DFT results

DD-r²SCANH predicts that Mg2Ga2S3Te2 (No. 164) (lattice fixed to that of Mg2Al2S3Te2) has a computed smallest direct gap of 3.180 eV.
PBEsol predicts that Na2Li2CaP2 (No. 166) (uniaxial [1-100] strain of -2.4%) has a computed smallest direct gap of 1.205 eV.
evGW0@r²SCAN gives MgCN2 (R-3m) a computed smallest direct gap of 7.022 eV.
SCAN predicts that ScAlN2 (P4/mmm) (at 3 GPa) has a computed smallest direct gap of 1.098 eV.